DFT results

When AlSb3Ti2 (P-4m2, No. 115) is calculated with PBEsol with the coupling to phonons, the Sommerfeld coefficient is 8.35 mJ/(mol K²).